DFT results

Measurements on unstrained Si3N4 (β, P63/m) find a refractive index of 2.05 (at 589 nm, least principal value). Calculations on β-Si3N4 (-2.25% [11-20] uniaxial strain, lateral dimensions fixed) with HSE06+BSE yield a refractive index at 589 nm with excitons of 2.137.
Calculations on WLaF6 [No. 225] with PBEsol yield a Poisson's ratio (Hill average) of 0.383.
Calculations on stannite SnZnAg2S4 (+1% equibiaxial strain in (110)) with PET-OMAD-S (machine-learned potential) yield an energy relative to the unstrained cell of 1.453 meV/atom and a mean in-plane stress, positive in tension of 1.019 GPa.
Calculations on 2H-NbSe2 with rVV10 yield a formation energy of -0.79 eV per atom.